Simulation summary

crystal, space group, method, result
HfZrN2O, I4mm, DFT (PBEsol), G_VRH 40.91 GPa; modulus of elasticity (Hill average) 113.1 GPa; elastic stiffness coefficient c11 197.4 GPa; elastic stiffness coefficient c12 137.5 GPa; elastic stiffness coefficient c13 129.5 GPa
SrPd4In, F-43m, PET-OMat-S (machine-learned potential), G_VRH 29.96 GPa; modulus of elasticity (Hill average) 81.47 GPa; elastic stiffness coefficient c11 130.2 GPa; elastic stiffness coefficient c12 79.77 GPa; elastic stiffness coefficient c44 33.64 GPa; ν_VRH 0.359